Calculated properties

crystal  symmetry  system  functional  result
Si$_{2}$GeSn  P-4m2, tetragonal  -1% biaxial strain in the (001) plane  PBEsol  energy relative to the unstrained cell 1.921 meV/atom; mean in-plane stress, positive in tension -1.252 GPa
Zn$_{4}$MgO$_{5}$  R3m, rhombohedral  -0.75% biaxial strain in the (0001) plane  rigid-ion Morse (force field)  energy relative to the unstrained cell 1.022 meV/atom; mean in-plane stress, positive in tension -1.879 GPa
21R-SiC  -  -2% uniaxial strain along [1-100]  EDIP (force field)  energy relative to the unstrained cell 5.093 meV/atom; uniaxial stress, positive in tension -7.849 GPa
Al$_{12}$Sb$_{3}$PAs$_{8}$  Cm, monoclinic  +1.5% biaxial strain in the (001) plane  PET-OMAD-S (machine-learned potential)  energy relative to the unstrained cell 3.726 meV/atom; mean in-plane stress, positive in tension 1.625 GPa
Zn$_{3}$MgO$_{4}$  Pm, monoclinic  +0.75% shear strain between [001] and [100]  LDA+U  energy relative to the unstrained cell 0.095 meV/atom; shear stress 0.305 GPa
rhombohedral GaLaO$_{3}$  R-3c, rhombohedral  +1.5% biaxial strain in the (0001) plane, other dimensions held  PBEsol  energy relative to the unstrained cell 6.647 meV/atom; mean in-plane stress, positive in tension 6.238 GPa
WZrTe$_{8}$  P422, tetragonal  +0.8% uniaxial strain along [110]  PET-OMat-S (machine-learned potential)  energy relative to the unstrained cell 0.288 meV/atom; uniaxial stress, positive in tension 0.370 GPa
TaSi$_{2}$C$_{3}$  P3m1, trigonal  -1% biaxial strain in the (0001) plane  PET-OMat-S (machine-learned potential)  energy relative to the unstrained cell 3.287 meV/atom; mean in-plane stress, positive in tension -4.636 GPa
Sn$_{8}$AuPd  C222, orthorhombic  -3% uniaxial strain along [010]  MACE-MPA-0 (machine-learned potential)  energy relative to the unstrained cell 3.108 meV/atom; uniaxial stress, positive in tension -1.303 GPa
SrTiO3  P4/mbm  -0.8% biaxial strain in the (110) plane  PET-OMAD-S+D3(BJ) (machine-learned potential)  energy relative to the unstrained cell 1.883 meV/atom; mean in-plane stress, positive in tension -3.331 GPa
AlCu$_{2}$Ni  P2/m, monoclinic  +1% biaxial strain in the (001) plane  PET-OMat-S (machine-learned potential)  energy relative to the unstrained cell 2.159 meV/atom; mean in-plane stress, positive in tension 2.800 GPa
WTa$_{3}$Si$_{2}$  C2, monoclinic  +2.4% shear strain between [001] and [010]  SevenNet-l3i5 (machine-learned potential)  energy relative to the unstrained cell 2.572 meV/atom; shear stress 2.171 GPa